Y3CuGeSe7 (P63): calculated and measured properties

Lattice constant c. Calculations give 6.115 Å with HSE06 and 6.177 Å with r2SCAN. Experiment gives 6.057 Å (hexagonal).

Lattice constant a. Calculations give 10.28 Å with HSE06 and 10.27 Å with r2SCAN. Experiment gives 10.237 Å (hexagonal).

Density. Calculations give 5.68 g/cm³ with HSE06, 5.73 g/cm³ with r2SCAN+rVV10 and 5.63 g/cm³ with r2SCAN. In the lab it is 5.773 g/cm³ (hexagonal, calculated from X-ray cell).